DFT results

Nb4Ni (C2/m) (on the lattice of WNb4) was studied in LDA, where its DOS near EF (about ±0.2 eV) equals 1.168 states/eV per atom.
Within HISS, CuSnBi (R-3m) (at 3 GPa) (remark: doubtful) is found to have a DOS near EF (about ±0.2 eV) of 0.268 states/eV per atom.
TiNbN (P4/nmm) (on the lattice of NbCrN) was studied in BEEF-vdW, where its DOS near EF (about ±0.2 eV) equals 0.820 states/eV per atom.
RuNi3Cu4 (Cmm2) was studied in r2SCAN, where its DOS near EF (about ±0.2 eV) equals 0.918 states/eV per atom, its spin polarisation near the Fermi level equals -51.92 %, its shear modulus (VRH average) equals 70.00 GPa, its polycrystalline Young's modulus (Hill) equals 187.0 GPa, its maximum spin magnetic moment on a single atom equals 1.150 μ_B and its VRH Poisson's ratio equals 0.336.